[AM05] KNbO3 (potassium niobium oxide) in Pm, point defect La_Nb, 1 in 6 (remark: doubtful: it includes the strain energy of another functional's geometry): substitution energy = 4.10 eV
[r²SCAN] Nb2TiB2 in P4/mbm: D(E) averaged from about 0.2 eV below to about 0.2 eV above EF = 0.665 states/eV per atom
[OFR2] Sc2PbZrO6 in Pmn21: calculated max. energy gap near EF = 3.123 eV, calculated ε(lowest unoccupied) − ε(highest occupied) = 3.123 eV
[GGA-PBEsol] IrPdGe2 in Pmn21: mean atomic volume = 15.5 Å^3/atom
[r²SCAN+D3(BJ)] YAsTe in Pnma, Bi substituting for Te, 1 in 8 (remark: doubtful: the cells may differ in a second way, such as a distortion that only some of them made, so their differences needn't come from the stated change): substitution energy = 1.88 eV
[r²SCAN] FeCo2Pt3Ni2 in P4mm, (110) surface, 9.4 Å film: calculated VBM–CBM gap = 0.00 eV
[r²SCAN] SrCaMg5Ag in Pm: ΔEf = -0.08 eV per atom
[TM] α-copper indium diselenide (remark: doubtful: it includes the strain energy of another functional's geometry): ΔEf = -0.35 eV per atom; vs experimental value: formation enthalpy = -200 kJ/mol